Computed values

Crystal & Space group & Case & Functional & Remark & Excess energy over the bulk crystal (0 K) [eV/atom] & Excess energy per nominal surface area (0 K) [J/m²] \\
\hline
cubic Al2Au & Fm-3m & freestanding 1.06 nm (110) film, 5 atomic layers & PBEsol on rescaled r²SCAN geometries & not checked against measurements & 0.285 & 1.35 \\